At the MACE-MPA-0 (machine-learned potential) level, intermetallic Ba₃Zn₂Sn₂Pb₂ (space group Cm, #8) shows an energy of formation of -0.47 eV/atom.

According to r2SCAN+rVV10, intermetallic Ti₈Fe₆IrRh (space group I4/mmm, #139) (remark: doubtful) has an energy of formation of -0.43 eV/atom.

According to DFT-r2SCAN, Ti2Mn2Pd2AlGe (space group P-4m2) has an energy of formation of -0.36 eV/atom.

According to vdW-DF, Hf4SnS9Se (space group P3m1) (remark: doubtful: it includes the strain energy of another functional's geometry) has an energy of formation of -1.47 eV/atom.

At the vdW-DF2 level, KIrAu₃C₆N₆ (space group P312, #149) shows an energy of formation of 0.03 eV/atom.

According to DFT-HSE06, SrCaW2O8 (space group I-4) has an energy of formation of -2.67 eV/atom.

At the PET-OMAD-S (machine-learned potential) level, AgAsSeS (space group R3m, #160) shows an energy of formation of -0.09 eV/atom.

According to PET-OMAD-S (machine-learned potential), BeHg2SSe2 (space group Imm2) has an energy of formation of -0.37 eV/atom.